When Rh1 Si1 Sn1 Y2 (C2/m, no. 12) is calculated with DFT (r2SCAN), the states at Fermi level with spin-orbit coupling is 0.52 per eV per atom. When HfZrMo (I4mm) is calculated with DFT (r2SCAN), the states at Fermi level with spin-orbit coupling is 1.12 per eV per atom.